First-principles data

| Crystal | Symmetry | Method | Result |
|---|---|---|---|
| Mn$_{3}$Ni$_{4}$Al | I4/mmm | DFT-r2SCAN | Ni-site V$_{zz}$ -2.63 ×10²¹ V/m²; asymmetry parameter η of the Ni EFG tensor 0.45; magnitude of the Ni quadrupole coupling constant 10.3 MHz; highest nuclear quadrupole resonance frequency of nickel 5.31 MHz; Al-site V$_{zz}$ 0.30 ×10²¹ V/m²; asymmetry parameter η of the Al EFG tensor 0.00 |
| Sc11Ru4Sn9 | Cmmm | DFT-r2SCAN | net μ$_{spin}$ (SOC) 1.69 μB per formula unit |
| C$_{24}$H$_{32}$FeN$_{8}$O$_{4}$ | P$\bar{1}$ | r2SCAN+rVV10 | G 6.9 GPa; E 18.6 GPa; negative ratio of transverse to axial strain 0.35; density 1.40 g/cm³; modulus of hydrostatic compression 15.6 GPa; universal elastic anisotropy index 5.1 |
| Sc4Pd2ZnGa | R-3m | DFT-r2SCAN | closest Sc–Pd contact distance 2.86 Å; closest Sc–Zn contact distance 2.87 Å; closest Sc–Ga contact distance 2.88 Å |
| Ca$_{3}$Rh$_{4}$Ga$_{2}$ | C2/m | DFT-r2SCAN | DOS at the Fermi level 0.43 per eV per atom |
| NpCl$_{6}$ | R$\bar{3}$ | r2SCAN+rVV10 | average QTAIM atomic volume of Np 15.9 Å³; average QTAIM atomic volume of Cl 30.3 Å³ |
| RbBe$_{2}$CrF$_{8}$ | R$\bar{3}$ | r2SCAN+U | Rb-site V$_{zz}$ 6.47 ×10²¹ V/m²; asymmetry parameter η of the Rb EFG tensor 0.00; magnitude of the Rb quadrupole coupling constant 20.9 MHz; highest nuclear quadrupole resonance frequency of rubidium 10.4 MHz; Be-site V$_{zz}$ -0.42 ×10²¹ V/m²; asymmetry parameter η of the Be EFG tensor 0.00 |
| calcium oxyapatite (Ca$_{10}$O(PO$_{4}$)$_{6}$) | - | DFT-r2SCAN | P 3p electron count per atom (filled states) 1.0; P 3p-band center vs. VBM (occupied states) -6.11 eV; O 2p electron count per atom (filled states) 5.2; O 2p-band center vs. VBM (occupied states) -3.71 eV |